crystal; space group; method; result
MnNi2ZnN; P4/mmm; r2SCAN; "unscreened plasma frequency 3.11 eV; √⟨v_F²⟩ 3.02 ×10⁵ m/s; product of electrical resistivity ρ and carrier mean free path λ 17.0 ×10⁻¹⁶ Ω m²; lowest plasma frequency ω_p 2.85 eV; largest principal value of ω_p 3.23 eV; resistivity–mean free path product along the best axis 15.9 ×10⁻¹⁶ Ω m²"
MnHf4(PO4)6; R-3; r2SCAN+U; "average Bader charge of Mn 1.63 e; average Bader charge of Hf 2.85 e; average Bader charge of P 3.92 e; average Bader charge of O -1.52 e"
Li6AsS5I; Cc; r2SCAN; "conduction-band density-of-states effective mass 0.34 m0; effective density of states for electrons at room temperature 5e+18 per cm³; energy distance from the lowest conduction band to the next 0.81 eV; effective mass (holes) 2.0 m0; m_h* (DOS) 2.7 m0; valence band effective density of states N_v at room temperature 1.1e+20 per cm³"
CaRh2Sn2; P4/nmm; r2SCAN; V/N 21.3 Å³/atom